Simulation summary

gas-phase insertion Pt(MeCp)(CH3)3 + SiF2 → Pt(SiF2CH3)(MeCp)(CH3)2 by PW6B95-D3(BJ)//ωB97X-D3(BJ) (remark: the same calculation in ωB97M-V missed its lab check on transition metals' reaction enthalpies) → ΔH$_{rxn}$ at 298 K -284.0 kJ/mol
clean α-Al$_2$O$_3$(1$\bar{1}$02) slab, surface Al atom (bonded to 5 O, and to O of the adsorbate; 0.2 Å below the adsorbate-free surface's top heavy atom; Al-O 1.80 to 2.09 Å, Al-adsorbate O 1.85 Å) beside reacted acetylacetone (enol) (split into C5H7O2 (on Al) and H (on O)), surface coverage 0.82 nm⁻² by HSE06 ΔSCF on r2SCAN+rVV10 geometries (remark: its calibration, in a metal, may not carry over; other products may be lower) → Al 2p3/2 core-level binding energy (CLBE, from the surface's pre-adsorption vacuum level, aligned to one measured peak) 78.99 eV
gas-phase formation of Nb(NH$_2$)$_3$Cl$_2$ and HCl from Nb(NH$_2$)$_2$Cl$_3$ and NH$_3$ by protonolysis by r2SCAN-D4//ωB97X-D3(BJ) (remark: the same calculation in ωB97M-V missed its lab check on transition metals' reaction enthalpies) → ΔH$_{rxn}$ at 298 K 65.2 kJ/mol
monoclinic ZrO2 (P21/c), Cl on O's site next to N on O's site, charge +1, spin 1/2, on the O site with 3 Zr at a mean 2.09 Å and the O site with 3 Zr at a mean 2.09 Å, about C1 symmetry by r2SCAN on HSE06 geometries (remark: this charge is never the stable one) → total net spin on chlorine atoms 0.00 electrons, total net spin on nitrogen atoms 0.84 electrons, total net spin on oxygen atoms 0.17 electrons, total net spin on zirconium atoms -0.01 electrons
adsorbate-free Mo(110), band of the skeletal bend at CH bonded to two C and two Mo (mixed with the skeletal bend at CH bonded to two C and Mo; the lower in wavenumber of 2 such; one mode per cell) at the reacting site after the step C5H5* → C5H4* + H* (earlier: Cp is adsorbed alone), 1.1 nm² surface cell by rev-vdW-DF2 (remark: not checked against measurements; the product may have lower forms) → integrated IR absorption intensity per cell, polarised along the surface normal 0.0 km/mol
adsorbate-free Pd(111), Al atom (in C2H5Al; bonded to C, and to 3 Pd of the surface) of reacted AlEt3 (split into C2H5Al (on Pd) and 2 × C2H5 (on Pd)), surface coverage 0.95 nm⁻² by PBEsol ΔSCF on r2SCAN+rVV10 geometries (remark: not checked against measurements; other products may be lower) → core-level Al 2p3/2 binding-energy shift (relative to Al bonded to 3 C in gaseous AlEt3, after adding the adsorbate-free surface's work function) -1.18 eV
cubic yttrium oxide (Ia$\bar{3}$), Se at the O position by r2SCAN with HSE06 band edges (remark: an unsure finite-size correction; the carriers may be the host's own; a charge may not be stable; the host's gap may be too narrow) → transition level (6+/4+) above E$_v$ 0.51 eV
amorphous oxide with a metal composition of In:Ga:Zn = 2:3:1, O atom (neighbours Ga at 1.82 Å (which has 4 O), Ga at 1.83 Å (4 O), In at 2.32 Å (6 O)), melt-quench model no. 5, without defects, 1 eV smearing, energy calibration from the experimental ZnO peak position by r2SCAN with a full core hole (remark: such values missed their lab check; a learned potential made the glass) → rising-edge energy at 0.25 Mb in the O K-edge absorption spectrum 532.51 eV, O K-edge XAS centroid (528–548 eV) 538.34 eV, oxygen K-edge absorption peak energy (1st of 3 peaks) 534.4 eV, O K-edge photoabsorption peak location (no. 2 of 3) 536.7 eV, E$_{peak}$ (O K-edge absorption, peak 3 of 3) 538.4 eV
iridium (Fm$\bar{3}$m), Cu_Ir–O_Ir pair (with O off-center), separated by 2.89 Å, their lattice sites by 2.72 Å, 1 host atom adjacent to both, 3 Ir around O, 108-site supercell by DFT-r2SCAN → relaxation volume change ΔV$_{rel}$ on pairing 0.3 Å³, largest displacement among the host lattice atoms 0.12 angstrom, Cu Bader charge 0.39 e, minimum Cu-Ir distance 2.68 angstrom, Cu off-site displacement 0.03 angstrom, O Bader charge -0.79 e
one oxygen atom introduced into the amorphous W$_{39}$Si$_{23}$N$_{38}$ structure, in one cell, at the most stable site, with nearby atoms Si 1.69, Si 1.74, W 2.17 Å away by DFT-r2SCAN (remark: a learned potential made the glass) → vibrational frequency ν$_{min}$ of O (lowest of 3 modes, fixed host) 431 1/cm, median of the three oxygen vibration frequencies in the frozen-host approximation 478 1/cm, O vibrational frequency (frozen host, highest of three modes) 755 1/cm
titanium diboride (P6/mmm), Rh diffusion via vacancies, substitutional on the Ti site, paired with V_Ti by optB86b-vdW on r2SCAN geometries (remark: the same calculation in r2SCAN missed its lab check; may not be converged with the cell's size) → activation energy of diffusion at a fixed vacancy concentration 4.77 eV
dissociation step *CH$_2$NC → *CH$_2$ + *CN on the (111) facet of NiSi terminated by both Ni and Si by harmonic transition-state theory on r2SCAN+rVV10//rev-vdW-DF2 (remark: the same calculation in rev-vdW-DF2 missed its lab check on barriers; the surface itself rearranges) → log10 of the site-normalized backward rate constant in s⁻¹ at unit coverages, 300 °C -2.9
gaseous TaH2F3, name: trifluorodihydridotantalum by G0W0@ωB97X-D3(BJ)//ωB97X-D3(BJ) (remark: not checked against measurements) → negative of the energy of occupied level 7 relative to vacuum, counted from the highest, degenerate levels grouped 17.1 eV, negative of the energy of occupied level 8 relative to vacuum, counted from the highest, degenerate levels grouped 17.2 eV, negative of the energy of occupied level 9 relative to vacuum, counted from the highest, degenerate levels grouped 17.7 eV, negative of the energy of occupied level 10 relative to vacuum, counted from the highest, degenerate levels grouped 36.2 eV, negative of the energy of occupied level 11 relative to vacuum, counted from the highest, degenerate levels grouped 37.1 eV
reaction Cu(hfac)(cod)(g) + 3 AlH3(N(CH3)3)(g) → CuAl2(s) + AlH2(hfac)(g) + cod(g) + 3 N(CH3)3(g) + 7/2 H2(g), cod: 1,5-cyclooctadiene, hfac: hexafluoroacetylacetonate by rev-vdW-DF2 (remark: this method missed its lab check, putting depositions too far uphill) → reaction energy without zero-point or thermal corrections -1.42 eV, thermodynamic driving force as ΔG of reaction at 200 °C, each gas at 1 bar -4.40 eV, thermodynamic driving force as ΔG of reaction at 300 °C, each gas at 1 bar -4.97 eV, thermodynamic driving force as ΔG of reaction at 400 °C, each gas at 1 bar -5.54 eV
isolated slab with 6 metal-atom layers built from bulk ferroelectric Pca21 HfO$_2$ in the (001) orientation, polar c axis, 1 O replaced by 2 F apiece on each surface per 26 Å² cell, faces labeled by the as-cut polarization by one-shot HSE06 on r2SCAN+rVV10 orbitals and geometries (remark: not checked against measurements; the film left that phase as it relaxed, and what it became depends on the search; rough, as the bare film leaves this phase) → E$_{sub}$ per substitution of 2 F for one O on the pristine slab, using HF and producing H$_2$O (negative when energetically favoured) -2.623 eV
non-crystalline In-Zn oxide of metal composition In:Zn = 2:1, O atom (bonded to 4 In at 2.10 to 2.26 Å), melt-quench model no. 3, without defects by r2SCAN with semicore states (remark: such values missed their lab check; a learned potential made the glass) → ¹⁷O QCC (C_Q) -1.68 MHz